Computed values

According to r2SCAN meta-GGA, W on Hf's site in monoclinic HfO2 (P21/c) (net spin 0 μB at charge +2 and 1 μB at charge +1) (remark: such energies were too low in their lab check) has an E_em for electron capture at q = +2 (vertical, if radiative) of 1.52 eV and a vertical optical transition energy for electron ionization at q = +1 of 3.21 eV.